Computed values

Pd3S8 [R-3] / r2SCAN / hyperbolic window width ΔE 0.00 eV / C* value in CIELAB colour space 22 / L* 63 / a* value 16 / b* component in CIE L*a*b* color space 15 / minimum plasma frequency over polarization directions 3.58 eV
GeSb [Fm-3m] / r2SCAN / hyperbolic window width ΔE 0.00 eV / C* value in CIELAB colour space 1 / L* 96 / a* value 0.00 / b* component in CIE L*a*b* color space 1 / minimum plasma frequency over polarization directions 10.91 eV
C11b NbSi2 / r2SCAN+rVV10 / hyperbolic window width ΔE 0.00 eV / C* value in CIELAB colour space 2 / L* 75 / a* value 1 / b* component in CIE L*a*b* color space 1 / minimum plasma frequency over polarization directions 4.80 eV
Nb3Pd [Pm-3n] / r2SCAN / hyperbolic window width ΔE 0.00 eV / C* value in CIELAB colour space 2 / L* 85 / a* value -1 / b* component in CIE L*a*b* color space -1 / minimum plasma frequency over polarization directions 3.01 eV
Heusler Pd2HfSn [Fm-3m] / r2SCAN / hyperbolic window width ΔE 0.00 eV / C* value in CIELAB colour space 12 / L* 75 / a* value 1 / b* component in CIE L*a*b* color space 12 / minimum plasma frequency over polarization directions 4.34 eV
SrPtCd2 [Cmcm] / r2SCAN / hyperbolic window width ΔE 0.00 eV / C* value in CIELAB colour space 9 / L* 82 / a* value 1 / b* component in CIE L*a*b* color space 9 / minimum plasma frequency over polarization directions 3.29 eV
LiCaSn4 [P4/mmm] / r2SCAN / hyperbolic window width ΔE 0.00 eV / C* value in CIELAB colour space 1 / L* 92 / a* value 0.00 / b* component in CIE L*a*b* color space 1 / minimum plasma frequency over polarization directions 5.46 eV
AuAlSi [F-43m] / r2SCAN+rVV10 / hyperbolic window width ΔE 0.00 eV / C* value in CIELAB colour space 8 / L* 71 / a* value 1 / b* component in CIE L*a*b* color space -8 / minimum plasma frequency over polarization directions 4.91 eV
312 MAX phase Hf3SnC2 / r2SCAN / hyperbolic window width ΔE 0.00 eV / C* value in CIELAB colour space 3 / L* 76 / a* value 2 / b* component in CIE L*a*b* color space 3 / minimum plasma frequency over polarization directions 3.99 eV
Sc2MgGaC [P4/mmm] / r2SCAN / hyperbolic window width ΔE 0.00 eV / C* value in CIELAB colour space 6 / L* 70 / a* value 6 / b* component in CIE L*a*b* color space -2 / minimum plasma frequency over polarization directions 4.07 eV
L12 Pt3Zn / r2SCAN / hyperbolic window width ΔE 0.00 eV / C* value in CIELAB colour space 7 / L* 86 / a* value -6 / b* component in CIE L*a*b* color space 4 / minimum plasma frequency over polarization directions 6.59 eV
BiSb [I4mm] / r2SCAN / hyperbolic window width ΔE 0.00 eV / C* value in CIELAB colour space 2 / L* 92 / a* value 0.00 / b* component in CIE L*a*b* color space 2 / minimum plasma frequency over polarization directions 5.33 eV
KCaRh4As4 [Cmmm] / r2SCAN / hyperbolic window width ΔE 0.00 eV / C* value in CIELAB colour space 5 / L* 73 / a* value -3 / b* component in CIE L*a*b* color space 4 / minimum plasma frequency over polarization directions 3.29 eV
ZrWTc2 [Fm-3m] / r2SCAN / hyperbolic window width ΔE 0.00 eV / C* value in CIELAB colour space 2 / L* 84 / a* value 1 / b* component in CIE L*a*b* color space 2 / minimum plasma frequency over polarization directions 4.12 eV
antiperovskite Y3AlC / r2SCAN+rVV10 / hyperbolic window width ΔE 0.00 eV / C* value in CIELAB colour space 9 / L* 74 / a* value 1 / b* component in CIE L*a*b* color space -9 / solar-weighted absorptance of a planar surface 54 %
FeSi2 [P4/mmm] / r2SCAN / hyperbolic window width ΔE 0.00 eV / C* value in CIELAB colour space 2 / L* 73 / a* value 0.00 / b* component in CIE L*a*b* color space 2 / solar-weighted absorptance of a planar surface 57 %
Hf2S3 [C2/m] / r2SCAN / hyperbolic window width ΔE 0.17 eV / C* value in CIELAB colour space 30 / L* 66 / a* value 12 / b* component in CIE L*a*b* color space 27 / minimum plasma frequency over polarization directions 3.39 eV
Pd2B [P-3m1] / r2SCAN / hyperbolic window width ΔE 0.00 eV / C* value in CIELAB colour space 2 / L* 74 / a* value -1 / b* component in CIE L*a*b* color space 2 / minimum plasma frequency over polarization directions 6.68 eV
ThAsPo3 [P4/nmm] / r2SCAN+rVV10 / hyperbolic window width ΔE 0.99 eV / C* value in CIELAB colour space 2 / L* 78 / a* value 1 / b* component in CIE L*a*b* color space 1 / minimum plasma frequency over polarization directions 0.73 eV
KPt2 [Fd-3m] / r2SCAN / hyperbolic window width ΔE 0.00 eV / C* value in CIELAB colour space 4 / L* 86 / a* value -4 / b* component in CIE L*a*b* color space 2 / minimum plasma frequency over polarization directions 5.10 eV
AcSbTe3S [P4/nmm] / r2SCAN+rVV10 / hyperbolic window width ΔE 2.80 eV / C* value in CIELAB colour space 6 / L* 86 / a* value 1 / b* component in CIE L*a*b* color space 6 / minimum plasma frequency over polarization directions 0.25 eV
ThPoTe3 [P4/nmm] / r2SCAN / hyperbolic window width ΔE 0.60 eV / C* value in CIELAB colour space 8 / L* 75 / a* value 2 / b* component in CIE L*a*b* color space 7 / minimum plasma frequency over polarization directions 0.17 eV
PdCd3 [I4/mmm] / r2SCAN / hyperbolic window width ΔE 0.00 eV / C* value in CIELAB colour space 4 / L* 85 / a* value 1 / b* component in CIE L*a*b* color space 4 / minimum plasma frequency over polarization directions 6.14 eV
Ir6GeP2 [Immm] / r2SCAN / hyperbolic window width ΔE 0.00 eV / C* value in CIELAB colour space 13 / L* 68 / a* value 11 / b* component in CIE L*a*b* color space -6 / solar-weighted absorptance of a planar surface 31 %
OsO2Cl [P4/mmm] / r2SCAN / hyperbolic window width ΔE 0.00 eV / C* value in CIELAB colour space 26 / L* 94 / a* value -3 / b* component in CIE L*a*b* color space 26 / minimum plasma frequency over polarization directions 3.92 eV
CsTh2Se6 [Immm] / r2SCAN+rVV10 / hyperbolic window width ΔE 1.80 eV / C* value in CIELAB colour space 12 / L* 61 / a* value 3 / b* component in CIE L*a*b* color space 11 / minimum plasma frequency over polarization directions 0.07 eV
Pt3In4 [P4/mmm] / r2SCAN / hyperbolic window width ΔE 0.00 eV / C* value in CIELAB colour space 7 / L* 78 / a* value 2 / b* component in CIE L*a*b* color space 6 / minimum plasma frequency over polarization directions 6.46 eV
CoPtO2 [P63/mmc] / r2SCAN / hyperbolic window width ΔE 1.03 eV / C* value in CIELAB colour space 3 / L* 71 / a* value -2 / b* component in CIE L*a*b* color space -3 / minimum plasma frequency over polarization directions 0.10 eV
WC-type ZrSe [P-6m2] / r2SCAN / hyperbolic window width ΔE 0.00 eV / C* value in CIELAB colour space 2 / L* 74 / a* value 1 / b* component in CIE L*a*b* color space 2 / solar-weighted absorptance of a planar surface 53 %
LiPdGa [F-43m] / r2SCAN / hyperbolic window width ΔE 0.00 eV / C* value in CIELAB colour space 11 / L* 90 / a* value -4 / b* component in CIE L*a*b* color space 10 / minimum plasma frequency over polarization directions 6.69 eV
ordered Mg0.125Zn0.875 [P-6m2] / r2SCAN / hyperbolic window width ΔE 0.00 eV / C* value in CIELAB colour space 1 / L* 94 / a* value 0.00 / b* component in CIE L*a*b* color space -1 / minimum plasma frequency over polarization directions 7.07 eV
SrCuGa [P-6m2] / r2SCAN / hyperbolic window width ΔE 0.00 eV / C* value in CIELAB colour space 3 / L* 84 / a* value 0.00 / b* component in CIE L*a*b* color space 3 / minimum plasma frequency over polarization directions 5.29 eV